Simulation summary

Within RPBE ΔSCF on r2SCAN+rVV10 geometries, a surface Si atom (bonded to 3 Si and 4 Ti, and to Al of the adsorbate; 0.4 Å below the adsorbate-free surface's top heavy atom) beside intact adsorbed AlCl3 on bare C54-TiSi2(001) (coverage 0.64 per nm²) (remark: its lab check passed, but had no case like this; the thin slab distorts; the surface is metastable, as it has a lower form; at best metastable, as a reacted form is lower; a bond of the surface opens) is found to have a core-level Si 2p3/2 binding energy (from the Fermi level, calibrated to one measured line) of 99.04 eV and a core-level Si 2p3/2 binding-energy shift (relative to the substrate's own line) of -0.03 eV.

the gas-phase dissociative electron attachment e⁻ + WCp(CO) → WCp⁻ + CO was studied in ωB97M-V//ωB97X-D3(BJ) (remark: not checked against measurements; a ground state's spin is unsure), where its thermochemical threshold energy at 0 K equals 1.52 eV.